Computed values

Fe₄Co₃Ni (P4/mmm); DFT-PBE; bulk modulus 184 GPa
Sc2Ge2Se5 (P-3m1), sheet, 2 layers; DFT-HSE06; ionization potential 6.30 eV